Task: estimate the DFT (PBE) result for NbCu2 in Fd-3m.
Answer: density of states within about 0.2 eV of the Fermi level 1.528 states/eV per atom

Task: estimate the PBE+U result for Eu2YCo in Pnma.
Answer: lattice constant a 7.425 Å, lattice constant b 9.937 Å and lattice constant c 6.649 Å